## amorphous In-Ga-Zn oxide (In:Ga:Zn = 2:3:1), O atom (bonded to 2 Ga and 1 Zn; to 2 Ga and 2 Zn without the defect; 3.72 Å from the defect) at interstitial H (charge -1; as a hydroxyl; nearest metals Zn at 2.3 Å, Ga at 2.5 Å, In at 2.7 Å, In at 3.0 Å and Ga at 3.1 Å)
DFT-r2SCAN results
remark: such values missed their lab check; a learned potential made the glass; it may ionize in a larger cell; metals trap two of the electrons, and in HSE06 such forms are almost never as stable as charge +1; includes a lasting rearrangement of the glass
¹⁷O quadrupole coupling C_Q (eQV_zz/h): 5.70 MHz
η (EFG): 0.51

## gallium zinc oxide (amorphous, 1 Ga per 5 Zn), O atom (bonded to 1 Ga and 2 Zn at 1.80 to 1.98 Å), no defects, quench #6
LAK on r2SCAN geometries results
remark: such values missed their lab check; a learned potential made the glass
¹⁷O quadrupole coupling C_Q (eQV_zz/h): 4.01 MHz

## gallium zinc oxide (amorphous, 1 Ga per 1 Zn), O atom (bonded to 3 Ga; to 3 Ga and 1 Zn without the defect; 2.89 Å from the defect) at an O vacancy (charge 0; the missing O was bonded to 2 Ga and 1 Zn; nearest metals Zn at 1.5 Å, Ga at 1.6 Å, Ga at 2.5 Å, Zn at 3.0 Å and Ga at 3.3 Å)
LAK on r2SCAN geometries results
remark: such values missed their lab check; a learned potential made the glass; the sign means little, as η is near 1
¹⁷O quadrupole coupling C_Q (eQV_zz/h): 3.94 MHz

## amorphous multicomponent oxide with In, Ga and Zn cations in a mole ratio of 3:2:1, O atom (bonded to 1 In, 1 Ga and 1 Zn; 3.78 Å from the defect) at an O vacancy (charge 0; the missing O was bonded to 1 In, 1 Ga and 1 Zn; nearest metals Zn at 2.1 Å, In at 2.3 Å, Ga at 2.5 Å, Ga at 2.6 Å and Zn at 3.2 Å)
DFT-r2SCAN results
remark: such values missed their lab check; a learned potential made the glass
¹⁷O quadrupole coupling C_Q (eQV_zz/h): 5.06 MHz
η (EFG): 0.59